When the reaction SiH2(g) + H* → SiH3* (insertion in a surface bond) at a surface Si atom on H-terminated Si(001)-(2×1) under −3.0% in-plane strain (2.22 nm² surface cell) is calculated with RPBE//r2SCAN+rVV10 (remark: not checked against measurements; a structure isn't fully relaxed), the precursor-state adsorption energy before reaction (negative = bound) is -0.61 eV and the reaction energy from separated reactants to product is -2.46 eV.